{"compound": "gaseous B(SiH3)2⁻", "system": "triplet, anion of: bis(silyl)boron", "method": "ωB97X-D3(BJ)", "zero-point energy [eV]": 1.366}
{"compound": "gaseous CoCp(PH3)⁻", "system": "doublet, anion of: (cyclopentadienyl)(phosphine)cobalt", "method": "ωB97X-D3(BJ)", "zero-point energy [eV]": 2.961}
{"compound": "gaseous RhMeCl⁻", "system": "triplet, anion of: chloro(methyl)rhodium", "method": "ωB97X-D3(BJ)", "zero-point energy [eV]": 0.934, "lowest harmonic wavenumber [cm-1]": 80, "highest harmonic wavenumber [cm-1]": 3073}
{"compound": "gaseous ScI", "system": "name: scandium monoiodide", "method": "ωB97X-D3(BJ)", "remark": "a ground state's spin is unsure", "zero-point energy [eV]": 0.017, "harmonic wavenumber [cm-1]": 271}
{"compound": "gaseous BOCl", "system": "name: chlorooxoboron", "method": "ωB97X-D3(BJ)", "zero-point energy [eV]": 0.223}
{"compound": "gaseous VI", "system": "name: vanadium monoiodide", "method": "ωB97X-D3(BJ)", "zero-point energy [eV]": 0.017, "harmonic wavenumber [cm-1]": 268}
{"compound": "gaseous Hf(NEtMe)3", "system": "name: tris(ethylmethylamido)hafnium", "method": "ωB97X-D3(BJ)", "zero-point energy [eV]": 9.016}
{"compound": "gaseous RhF⁺", "system": "quartet, cation of: rhodium monofluoride", "method": "ωB97X-D3(BJ)", "zero-point energy [eV]": 0.043, "harmonic wavenumber [cm-1]": 690}
{"compound": "gaseous BClBr", "system": "name: bromochloroboron", "method": "ωB97X-D3(BJ)", "zero-point energy [eV]": 0.113}
{"compound": "gaseous SnMe3(NCO)⁺", "system": "doublet, cation of: (isocyanato)trimethyltin", "method": "ωB97X-D3(BJ)", "zero-point energy [eV]": 3.264}
{"compound": "gaseous PtBr", "system": "name: platinum monobromide", "method": "ωB97X-D3(BJ)", "zero-point energy [eV]": 0.017, "harmonic wavenumber [cm-1]": 274}
{"compound": "gaseous SnH2Et2⁻", "system": "doublet, anion of: diethyldihydridotin", "method": "ωB97X-D3(BJ)", "remark": "the ion is at best metastable", "zero-point energy [eV]": 3.766}